First-principles data

Calculations on Cr1 O6 Te1 Yb1 in P2₁2₁2 with r2SCAN+U yield a degree of spin polarisation of a current flowing in the best direction of 0.0 %, a largest altermagnetic band splitting of 0.00 eV, an average AM spin splitting of 0.000 eV and an energy gain of the most stable altermagnetic configuration over the lowest non-altermagnetic one of 0.0 meV per magnetic atom.